Computed values

DFT (r2SCAN) run on Tm2Mn2Co15 in R-3m, #166 finished: shear modulus G = 66 GPa, Young's modulus (Y) = 174 GPa
r2SCAN+rVV10 run on TlLaTe4 in P4/nbm, #125 finished: shear modulus G = 18 GPa, Young's modulus (Y) = 45 GPa
r2SCAN+rVV10 run on Ca5In2Bi6 in Pbam finished: shear modulus G = 22 GPa, Young's modulus (Y) = 55 GPa
r2SCAN+rVV10 run on Zr3GeTe3 in I4132, #214 finished: shear modulus G = 46 GPa, Young's modulus (Y) = 114 GPa
r2SCAN+rVV10 run on Ga4PbSb2Te in I-42m, #121 finished: shear modulus G = 28 GPa, Young's modulus (Y) = 70 GPa
r2SCAN+rVV10 run on SbO(PO4) in C2/c, #15 finished: shear modulus G = 51 GPa, Young's modulus (Y) = 131 GPa
DFT (r2SCAN) run on Ag16Cd7RuSi8O32 in P1, #1 finished: shear modulus G = 12 GPa, Young's modulus (Y) = 35 GPa
DFT (r2SCAN) run on SnC6P2H18Cl4 in P21/c finished: shear modulus G = 4 GPa, Young's modulus (Y) = 9 GPa